First-principles data

AgHgSr2 in Amm2, No. 38 was studied in r2SCAN (remark: without LO-TO splitting), where its highest optical phonon frequency at Γ equals 117 cm-1.
AlGa2N3 in I-4m2, No. 119 ((110) biaxial strain, ε∥ = -2.25%, ε⊥ = 0) was studied in LDA, where its E_strain equals 17.78 meV atom⁻¹ and its average in-plane stress (σxx + σyy)/2 (tensile > 0) equals -11.64 GPa.
Within N12, ScZrBi in P4/nmm is found to have a density of states N(E) averaged over approximately EF ± 0.2 eV of 0.913 states/eV per atom.
Within evGW0@PBEsol, Al4BrClI2Se4 in P1, No. 1 is found to have a calculated minimum vertical band gap of 3.677 eV.
AgAuSn in F-43m, No. 216 was studied in PBEsol, where its elastic modulus C44 equals 9.65 GPa, its polarization-averaged intraband plasma energy equals 7.484 eV, its direction-averaged ρλ equals 9.929 10⁻¹⁶ Ω m², its Poisson's ratio from the Hill-averaged bulk and shear moduli equals 0.463, its vL (polycrystal) equals 3.032 km/s and its speed of sound (shear waves, polycrystal) equals 0.794 km/s.
Within PBEsol, AlCo4Ga5Ir2 in I4/mmm, No. 139 is found to have a calculated VBM–CBM gap of 0.0 eV.
Within r2SCAN, Cu2SnTe3 in Imm2, No. 44 ((010) in-plane biaxial strain of +3%) is found to have a mean atomic volume of 30 A^3/atom.
Within GLLB-SC, BeZnSeTe in P3m1 is found to have an effective mass of electrons of 0.17 m0.
Within LDA, Mo3N2 in R-3m, No. 166 is found to have a mean atomic volume of 11 A^3/atom.
Within r²SCAN+D3(BJ), SnTaV in Imma, No. 74 is found to have a mean atomic volume of 17 A^3/atom.
Ba2Er2O5 in C2/m, No. 12 was studied in rigid-ion Morse (force field), where its mean atomic volume equals 17 A^3/atom.
YPd5Ga in P4/mmm was studied in PET-OMAD-S (machine-learned potential), where its enthalpy of formation equals -0.7 eV atom⁻¹.